Q: What does HSE06 give for an iron substitutional on silicon (FeSi) in Si2N2O (disilicon dinitride oxide) in Cmc21 (charge 0, spin 2, about C1 symmetry, nucleus: N with 2 Si at 1.73 Å and 1 Fe at 1.81 Å, 1.81 Å from the atom with the most spin)?
A: The ¹⁴N A-tensor eigenvalue of smallest magnitude is 3.22 MHz, the intermediate-magnitude principal value of the ¹⁴N hyperfine tensor is -3.87 MHz, the A(¹⁴N) principal value (largest in magnitude) is 7.47 MHz and the core polarisation term of the ¹⁴N isotropic HFCC is 0.82 MHz.

Q: What does transition-state theory on rev-vdW-DF2//r²SCAN+rVV10 give for the reaction Hf(NMe2)4 → Hf(NMe2)3* + NMe2* (Hf(NMe2)4 = tetrakis(dimethylamido)hafnium) at a full inhibitor layer of butanal (bound by butanal → C4H7O* + ½ H2; 3.8 per nm²), less one molecule per cell, on bare Ru(0001) (1.57 nm² cell, gas at 10 Pa) (remark: not checked against measurements; a higher saddle may lie on the way; the inhibitors move aside, over an unknown barrier; the product can fall back, so it assumes a further step that takes 1 s; with estimated vibrations)?
A: The lg(r_net / s⁻¹) per site, competing pathways excluded, T = 150 °C is -5.5, the lg(r_net / s⁻¹) per site, competing pathways excluded, T = 250 °C is -8.3 and the lg(r_net / s⁻¹) per site, competing pathways excluded, T = 350 °C is -10.2.